## Si–N bond cleavage in SiF$_{3}$-NHSi(CH$_{3}$)$_{3}$ (a cluster model of SiCN) by F⁻ in aqueous solution, 3 extra explicit H2O, [etchant] = 1 M, associative pathway
ωB97M-V/SMD//B3LYP-D4 results
remark: this method missed its lab check
third-intermediate (adduct) electronic energy relative to the reactants at infinite separation: -137.2 kJ/mol
ΔE$_{el}$(separated reactants → TS4, Si–N scission): -97.2 kJ/mol
electronic energy of the post-reaction complex with respect to the separated reactants: -118.9 kJ/mol

## the aqueous cleavage of the Si-O bond of SiF3-OSi(OH)3 (a cluster model of SiO2) by acid hydrolysis with H3O⁺, 4 further explicit waters, etchant at 1 mol/L, associative path
ωB97M-V/SMD//B3LYP-D4 results
remark: this method missed its lab check; probably too high, as the hydronium must stay beside the bond
third-intermediate (adduct) electronic energy relative to the reactants at infinite separation: -30.2 kJ/mol
ΔE$_{el}$(separated reactants → TS4, Si–O scission): -24.5 kJ/mol
electronic energy of the post-reaction complex with respect to the separated reactants: -29.1 kJ/mol

## cleavage of the Si–O bond in the Zr silicate model cluster SiF$_{3}$-OZr(OH)$_{3}$ by aqueous HF, 3 extra explicit H2O, [etchant] = 1 M, associative pathway
ωB97M-V/SMD//B3LYP-D4 results
remark: this method missed its lab check; includes the metal's uptake of water; the metal may hold too few waters; forms with a further bridge, which can be much lower, were left out
third-intermediate (adduct) electronic energy relative to the reactants at infinite separation: -136.8 kJ/mol
electronic energy of the fourth transition state (hydrogen transfer) relative to the isolated reactants: -128.4 kJ/mol
electronic energy of the fourth intermediate (an adduct) with respect to the isolated reactants: -129.0 kJ/mol
ΔE$_{el}$(TS5, Si–O cleavage) vs. separated reactants: -105.9 kJ/mol
electronic energy of the post-reaction complex with respect to the separated reactants: -124.4 kJ/mol